## La4Ni2Ru (I-42d)
r2SCAN results
ε1 at 633 nm: -2.9
imaginary part of the dielectric function at 633 nm: 30